Computed values

formula; space group; functional; result
La4Rh2Au5; P2/m; r²SCAN; C46 3.1 GPa
NbCoAl2; P4/mmm; r²SCAN; "C11 296 GPa; C12 91.7 GPa; C13 106 GPa; C33 257 GPa; C44 133 GPa; C66 82.6 GPa"
Fe2Co2NiIrGa2; P-4m2; r²SCAN; "C11 350 GPa; C12 73.6 GPa; C13 166 GPa; C33 263 GPa; C44 138 GPa; C66 40.5 GPa"
SrPd2Sn2; C2/m; r²SCAN; "C11 101 GPa; C12 61.5 GPa; C13 52.4 GPa; C22 103 GPa; C23 51.2 GPa; C33 97.4 GPa"